Computed values

rev-vdW-DF2 predicts that the BOC(CH3)(CHC(CH3)(O)) adsorbate on Co(0001) (remark: some starts fell apart, so it may be short-lived) has a minimum bond length from adsorbed-species boron to surface cobalt of 1.96 Å, a minimum bond length from adsorbed-species carbon to surface cobalt of 2.02 Å, a minimum bond length from adsorbed-species oxygen to surface cobalt of 1.97 Å, an intra-adsorbate B–O bond length of 1.36 Å, a maximum O–C bond distance in the adsorbate of 1.44 Å and a maximum C–C bond distance in the adsorbate of 1.51 Å.